Simulation summary

| formula | space group | case | theory | nearest-neighbor distance averaged over all atoms [angstrom] | separation of the film's two opposite outermost atomic planes [angstrom] | separation of the closest pair of atoms [angstrom] |
|---|---|---|---|---|---|---|
| tetragonal Ta5Ru3(110) surface | P4/mmm, tetragonal | 6.7 Å thick film | r2SCAN | 2.656 | 4.649 | 2.586 |